Simulation summary

AgPt2Se4 (space group P2/m) | r2SCAN+rVV10 | average volume per atom: 22 Å³ per atom
Gd3Pd6Al2 (space group Im-3m) | r²SCAN | total magnetic moment per atom: 2.0 Bohr magnetons per atom
Hf5Ru3 (space group P4/mmm), (001) surface | RPBE | DFT-RPBE CO adsorption energy: -3.384 eV
Mg2ZnAs2 (space group P3m1) | r2SCAN+rVV10 | E_form: -0.6 eV per atom
AgAsS(011) slab (space group Pnma) | r²SCAN | surface energy: 0.4 J/m^2
AuZnGa(211) slab (space group F-43m) | r²SCAN (remark: perhaps lowered by a distortion) | surface energy: 0.8 J/m^2
La4P3Se(010) slab (space group Cmmm) | RPBE (remark: on the La2PSe side of (010), next to La and P, at a higher saddle than the lowest, with the bond at 1.47 Å) | E_TS for N2 dissociation in RPBE: 2.626 eV
La4RuSi5O18 (space group Pm) | r²SCAN | mass density: 4.48 g cm⁻³ | energy of cohesion: 6.51 eV per atom